Compound & Case & Functional & Remark & Result \\
\hline
an adlayer of CH3O on Al-terminated γ-TiAl(110) & 1.37 nm² cell & rev-vdW-DF2 & not checked against measurements & coverage-dependent average formation energy per adsorbate, θ = 0.7 nm⁻², relative to CH$_4$, H$_2$O and H$_2$ in the gas phase -0.22 eV; coverage-dependent average formation energy per adsorbate, θ = 2.9 nm⁻², relative to CH$_4$, H$_2$O and H$_2$ in the gas phase -0.32 eV; coverage-dependent average formation energy per adsorbate, θ = 4.4 nm⁻², relative to CH$_4$, H$_2$O and H$_2$ in the gas phase -0.30 eV; coverage-dependent average formation energy per adsorbate, θ = 8.8 nm⁻², relative to CH$_4$, H$_2$O and H$_2$ in the gas phase -0.14 eV \\
cyclopentadienyl adsorbates on molybdenum (321) & periodic surface cell of 1.67 square nanometres & RPBE//rev-vdW-DF2 & not checked against measurements; a forced packing, past saturation & E$_{form}$ per adsorbate (mean, 4.8 nm⁻², reference states CH$_4$(g), H$_2$(g)) 6.55 eV; E$_{form}$ per adsorbate (mean, 5.4 nm⁻², reference states CH$_4$(g), H$_2$(g)) 7.01 eV \\
P adlayer on the Rh(111) surface & periodic surface cell of 1.01 square nanometres & optB88-vdW//rev-vdW-DF2 & - & E$_{form}$ per adsorbate (mean, 1.0 nm⁻², reference states PH$_3$(g), H$_2$(g)) -2.18 eV; E$_{form}$ per adsorbate (mean, 4.0 nm⁻², reference states PH$_3$(g), H$_2$(g)) -2.15 eV; E$_{form}$ per adsorbate (mean, 6.0 nm⁻², reference states PH$_3$(g), H$_2$(g)) -2.09 eV; E$_{form}$ per adsorbate (mean, 7.9 nm⁻², reference states PH$_3$(g), H$_2$(g)) -1.94 eV; E$_{form}$ per adsorbate (mean, 9.9 nm⁻², reference states PH$_3$(g), H$_2$(g)) -1.63 eV; E$_{form}$ per adsorbate (mean, 11.9 nm⁻², reference states PH$_3$(g), H$_2$(g)) -1.34 eV \\
oxygen adatom layer on the IrAl(110) surface exposing both aluminum and iridium & periodic surface cell of 1.02 square nanometres & optB88-vdW//rev-vdW-DF2 & not checked against measurements; the surface itself rearranges & mean reaction energy per adsorbate for forming the adlayer from O$_2$(g), at 8.8 nm⁻² -3.06 eV; mean reaction energy per adsorbate for forming the adlayer from O$_2$(g), at 9.8 nm⁻² -3.00 eV; mean reaction energy per adsorbate for forming the adlayer from O$_2$(g), at 11.7 nm⁻² -2.88 eV; mean reaction energy per adsorbate for forming the adlayer from O$_2$(g), at 13.7 nm⁻² -2.79 eV; mean reaction energy per adsorbate for forming the adlayer from O$_2$(g), at 15.6 nm⁻² -2.70 eV \\
adlayer of atomic Si on Si-terminated tetragonal WSi2(112) & periodic surface cell of 1.24 square nanometres & optB88-vdW//rev-vdW-DF2 & not checked against measurements & E$_{form}$ per adsorbate (mean, 0.8 nm⁻², reference states SiH$_4$(g), H$_2$(g)) 0.01 eV; E$_{form}$ per adsorbate (mean, 2.4 nm⁻², reference states SiH$_4$(g), H$_2$(g)) -0.02 eV; E$_{form}$ per adsorbate (mean, 4.8 nm⁻², reference states SiH$_4$(g), H$_2$(g)) -0.06 eV; E$_{form}$ per adsorbate (mean, 12.1 nm⁻², reference states SiH$_4$(g), H$_2$(g)) 0.06 eV \\
an adlayer of atomic Cl on Si-terminated hexagonal MoSi2(10-11) & 1.07 nm² cell & RPBE//rev-vdW-DF2 & not checked against measurements & mean reaction energy per adsorbate for forming the adlayer from Cl$_2$(g), at 0.9 nm⁻² -1.73 eV; mean reaction energy per adsorbate for forming the adlayer from Cl$_2$(g), at 3.7 nm⁻² -1.62 eV \\
CH$_3$CH(CH$_2$)CH$_3$ adlayer on the Al/Sc-terminated Al$_3$Sc(111) surface & periodic surface cell of 1.16 square nanometres & rev-vdW-DF2 & not checked against measurements & E$_{form}$ per adsorbate (mean, 0.9 nm⁻², reference states CH$_4$(g), H$_2$(g)) 2.04 eV; E$_{form}$ per adsorbate (mean, 1.7 nm⁻², reference states CH$_4$(g), H$_2$(g)) 2.03 eV; E$_{form}$ per adsorbate (mean, 2.6 nm⁻², reference states CH$_4$(g), H$_2$(g)) 2.02 eV; E$_{form}$ per adsorbate (mean, 3.4 nm⁻², reference states CH$_4$(g), H$_2$(g)) 2.00 eV; E$_{form}$ per adsorbate (mean, 4.3 nm⁻², reference states CH$_4$(g), H$_2$(g)) 2.24 eV; E$_{form}$ per adsorbate (mean, 5.2 nm⁻², reference states CH$_4$(g), H$_2$(g)) 2.50 eV \\
C adlayer on the Ru(10-15) surface & periodic surface cell of 1.35 square nanometres & r2SCAN+rVV10//rev-vdW-DF2 & - & E$_{form}$ per adsorbate (mean, 0.7 nm⁻², reference states CH$_4$(g), H$_2$(g)) 1.09 eV; E$_{form}$ per adsorbate (mean, 3.0 nm⁻², reference states CH$_4$(g), H$_2$(g)) 1.20 eV \\
adlayer of EtCp on Si-terminated CoSi2(111) & periodic surface cell of 1.12 square nanometres & optB88-vdW//rev-vdW-DF2 & not checked against measurements & E$_{form}$ per adsorbate (mean, 0.9 nm⁻², reference states CH$_4$(g), H$_2$(g)) 6.36 eV; E$_{form}$ per adsorbate (mean, 1.8 nm⁻², reference states CH$_4$(g), H$_2$(g)) 6.41 eV; E$_{form}$ per adsorbate (mean, 2.7 nm⁻², reference states CH$_4$(g), H$_2$(g)) 6.41 eV; E$_{form}$ per adsorbate (mean, 3.6 nm⁻², reference states CH$_4$(g), H$_2$(g)) 6.54 eV \\
Nb overlayer of adatoms on Si-terminated NbSi$_2$(10-12) & periodic surface cell of 1.53 square nanometres & rev-vdW-DF2 & not checked against measurements; the surface itself rearranges; at best metastable in rev-vdW-DF2; lies above a mixture of thinner and denser layers in rev-vdW-DF2; may be far too high, as forms that rebuild the surface were set aside & E$_f$ per adsorbate at 11.7 nm⁻² (average, referenced to bulk Nb) 0.33 eV \\
Al-terminated Al$_3$Ta(110) with an adlayer of Al(CH$_3$) & periodic surface cell of 1.4 square nanometres & rev-vdW-DF2 & not checked against measurements; at best metastable in rev-vdW-DF2 & mean reaction energy per adsorbate for forming the adlayer from Al(s), CH$_4$(g) and H$_2$(g), at 12.9 nm⁻² 0.87 eV \\
HCOO adsorbed on Ir(111) & periodic surface cell of 1.03 square nanometres & rev-vdW-DF2 & - & coverage-dependent average formation energy per adsorbate, θ = 1.0 nm⁻², relative to H$_2$O, CH$_4$ and H$_2$ in the gas phase 1.11 eV; coverage-dependent average formation energy per adsorbate, θ = 2.9 nm⁻², relative to H$_2$O, CH$_4$ and H$_2$ in the gas phase 1.06 eV; coverage-dependent average formation energy per adsorbate, θ = 4.8 nm⁻², relative to H$_2$O, CH$_4$ and H$_2$ in the gas phase 1.04 eV; coverage-dependent average formation energy per adsorbate, θ = 5.8 nm⁻², relative to H$_2$O, CH$_4$ and H$_2$ in the gas phase 1.04 eV; coverage-dependent average formation energy per adsorbate, θ = 6.8 nm⁻², relative to H$_2$O, CH$_4$ and H$_2$ in the gas phase 1.04 eV; coverage-dependent average formation energy per adsorbate, θ = 7.8 nm⁻², relative to H$_2$O, CH$_4$ and H$_2$ in the gas phase 1.04 eV \\